First-principles data

According to GLLB-SC, BiCuK₂Br₆ (Fm-3m, No. 225) has a computed Eg of 1.88 eV.
At the PET-MAD-S 1.6 (machine-learned potential) level, Hf₂CSi (Pmmn, No. 59) shows a minimum optical phonon frequency ω_min at the Γ point (imaginary modes negative) of 35.16 cm-1.
At the r2SCAN level, Ba3ZrTi2O9 (Amm2) (-1% biaxial strain in the (001) plane) (remark: doubtful: the result may have an error that comes from the set-up or the analysis) shows a directional harmonic mean hole mass ⟨1/mh*⟩⁻¹ of 1.371 m₀.
At the PBE level, NbCo2 (P63/mmc) shows a magnetization M of 0.40 μB per atom.
At the HSE06 level, AlBNP (P3m1, No. 156) (at 5 GPa) shows a computed Eg of 2.02 eV.
At the r2SCAN level, PtSi (P2₁3, No. 198) shows an electronic density of states near the Fermi level (within about 0.2 eV) of 0.213 states/eV per atom.
According to PBEsol, Zn₂Pb₃SeTe₄ (C2/m, No. 12) (-0.8% uniaxial deformation along [100]) has a total energy per atom referenced to zero strain of 0.072 meV per atom and a uniaxial normal stress (compression negative) of -0.097 GPa.
According to PBE, ordered Sn₀.₂₅Ge₀.₇₅Te (Cmmm, No. 65) has a heat of formation of -0.12 eV per atom.
At the optB88-vdW level, NbMoPt6 (P-6m2) (+2% uniaxial strain along [0001], other dimensions held) shows an electronic density of states near the Fermi level (within about 0.2 eV) of 0.579 states/eV per atom, a total energy per atom referenced to zero strain of 7.437 meV per atom and a uniaxial normal stress (compression negative) of 7.466 GPa.
At the PET-OMat-S (machine-learned potential) level, ordered Ga₀.₂Al₀.₈N (R3m, No. 160) shows an atomic volume of 10.9 A^3/atom.
According to PBEsol, TaNb₂GeO₈ (Pmm2, No. 25) has a lattice parameter a of 3.483 Å, a lattice constant b of 3.507 Å, a c-axis length of 10.32 Å, a crystal density of 7.475 g/cm³, an average nearest-neighbor distance ⟨dNN⟩ of 2.046 Å and a shortest Nb–neighbor distance in the first coordination shell of 1.956 Å.
According to PBEsol, TaP (P-6m2) (on the lattice of MoP) has an average nearest-neighbor distance ⟨dNN⟩ of 2.438 Å and a mean distance d_avg of the 6 nearest atoms from the Ta site of 2.438 Å.
According to PET-OMAD-S (machine-learned potential), ordered Hf₀.₅Ti₀.₅N (P4/mmm, No. 123) ((001) in-plane biaxial strain of +2%) (remark: without LO-TO splitting) has a highest phonon wavenumber at q = 0 (without LO–TO splitting) of 587 cm-1.
According to rVV10, fluorite-type SiO₂ has a ΔE relative to P63/mmc of 1200 meV per atom.
According to HSE03, In₂Zn₂CdO₆ (R3m, No. 160) has a computed Eg^dir of 1.504 eV.
At the r2SCAN level, alpha-Mg3Bi2 (P-3m1) shows an atomic volume of 27.8 A^3/atom.
At the PBEsol level, Sc₂O₂Te (I4/mmm, No. 139) (remark: doubtful: the gap is so narrow that the bands may be crossed or inverted) shows a computed Eg of 0.06 eV.
At the r2SCAN level, ZnLi (P4/mmm, No. 123) shows an electronic density of states near the Fermi level (within about 0.2 eV) of 0.287 states/eV per atom and a mean Fermi speed of 11.45 10⁵ m/s.
According to LDA, Pt₃Al (Pm-3m, No. 221) has a minimum optical phonon frequency ω_min at the Γ point (imaginary modes negative) of 104.4 cm-1.
At the PET-MAD-S 1.6 (machine-learned potential) level, SnCuNi₂ (Ama2, No. 40) ((001) in-plane biaxial strain of -2.4%) shows a total energy per atom referenced to zero strain of 11.36 meV per atom and a direction-averaged in-plane stress σip (positive for tension) of -5.622 GPa.
At the PET-OMAD-S (machine-learned potential) level, AlCuCoTi (P4mm, No. 99) (+1% uniaxial deformation along [100]) shows an atomic volume of 12.6 A^3/atom.
According to PBE, ordered NiSe₀.₅S₀.₅ (P-6m2, No. 187) has a heat of formation of -0.23 eV per atom.
According to PBEsol, ordered Ge₀.₅Si₀.₅O₂ (P6₃, No. 173) (+3% axial strain along [0001] at fixed cross-section) has an average nearest-neighbor distance ⟨dNN⟩ of 1.650 Å, a shortest Ge–neighbor distance in the first coordination shell of 1.745 Å and a distance from germanium to the furthest atom in its first coordination sphere of 1.747 Å.
According to LDA, a 2D slab of WS₂ has a computed Eg^dir of 2.041 eV.